First-principles data

| compound | space group | theory | calculated E_g [eV] |
|---|---|---|---|
| Ca3AlAs3 | Pnma | r²SCAN | 1.1 |